Computed values

With r²SCAN on r²SCAN+rVV10 geometries, we obtain for a surface N atom (bonded to H and Si, and to O of the adsorbate; donating an H bond to O; 1.3 Å below the adsorbate-free surface's top heavy atom) beside adsorbed atomic O on β-Si3N4(0001) with 6.0 OH and 6.0 NH per nm² (coverage 0.67 per nm²) (remark: the surface is metastable, as it has a lower form; a bond of the surface opens) a Bader charge of N (ground state) of -1.09 e and a Bader charge of N (with the core hole, counting its charge) of -0.95 e.

With r²SCAN on r²SCAN+rVV10 geometries, we obtain for an N atom (in C8H25HfN4; bonded to 2 C and Hf; one of 2 alike) of reacted Hf(NMe2)4 (turned into C8H26HfN4O (with H2O from the slab, on Ge and O)) on Ge(100)-(2×1), with one OH and one H on each dimer, and every OH on the same side of the row (coverage 0.78 per nm²) (remark: other products may be lower) a Bader charge of N (ground state) of -1.29 e, a Bader charge of N (with the core hole, counting its charge) of -1.19 e, an adsorbate's gain of Bader electrons with the core hole (which overstates the charge transfer) of 0.19 and a range of the initial-state N 1s shifts over the like atoms (highest less lowest) of 0.15 eV.